First-principles data

Crystal	Symmetry	Functional	Remark	net magnetic moment μ [μB per atom]
Cu29MgO24(AsO4)4	P-1, no. 2	DFT-r2SCAN	the magnetic order is undecided	0.0
MgFeAg2	Fm-3m, no. 225	DFT-r2SCAN	-	0.0
Ti3Os2O10	P42/mnm	r²SCAN+U	-	0.0
Nb8C	C2/m, no. 12	DFT-r2SCAN	-	0.0
Mn3Cu4Si	C2, no. 5	DFT-r2SCAN	-	0.0
Ti3SiO6	P21/m	r²SCAN+U	-	0.0
SrRu2Te5	P2_1/c, no. 14	r²SCAN+rVV10	-	0.0
Sc5C2	C2/m, no. 12	DFT-r2SCAN	the magnetic order is undecided	0.0
Cr2GaGe	Pmm2, no. 25	DFT-r2SCAN	-	0.0
NiAlTaO6	Pnn2, no. 34	r²SCAN+U	-	0.0
MgSn5N4	Pmm2, no. 25	r²SCAN+rVV10	-	0.0
GeNbSbO5	P2_1, no. 4	r²SCAN+rVV10	-	0.0
silica (SiO2)	Pn-3m, no. 224	DFT-r2SCAN	-	0.0
Al2Ge	Immm	DFT-r2SCAN	-	0.0
GaSi5	Cmc2_1, no. 36	DFT-r2SCAN	-	0.0
ZrVGe2	Cmcm	DFT-r2SCAN	-	0.0
Mo(NH3)4O(OH)·2H2O	Cm	r²SCAN+rVV10	-	0.0
Tl2Se	P31m	HSE06+D3	-	0.0
RaTe3	P-42_1m, no. 113	r²SCAN+rVV10	-	0.0
BiSc2O5	P1, no. 1	r²SCAN+rVV10	-	0.0
Gd2IrO5	Pnma, no. 62	DFT-r2SCAN	-	0.0
Li2BeCl4	Pmn2_1, no. 31	r²SCAN0	-	0.0
UReO6	R-3, no. 148	r²SCAN+rVV10	the magnetic order is undecided	0.1
Y2FeRuO7	Imma, no. 74	r²SCAN+U	-	0.2